Simulation summary

An O monovacancy complexed with Be replacing Ga (VO–BeGa) in monoclinic Ga₂O₃ (Ga site: 4-fold O coordination, mean distance 1.84 Å, O site: 3-fold Ga coordination, mean distance 1.91 Å, net moment 1 μB (q = 0) and 0 μB (q = -1), metastable geometry for q = -1) was studied in HISS (remark: one charge is never the lowest (negative U); the host also self-traps holes; such barriers missed their lab check, and real ones can be far lower), where its classical capture barrier from the configuration-coordinate curves (hole capture at charge -1) equals 1.05 eV.
Within DFT (r2SCAN), a Si monovacancy complexed with P replacing Si (VSi–PSi) in 4H-SiC (P6₃mc, No. 186) (Si_h–Si_k site pair, M(q = -2) = 1 μ_B, M(q = -3) = 0 μ_B) (remark: such barriers missed their lab check, and real ones can be far lower) is found to have a classical capture barrier from the configuration-coordinate curves (electron capture at charge -2) of 0.01 eV and a Marcus capture barrier (electron capture at charge -2) of 0.01 eV.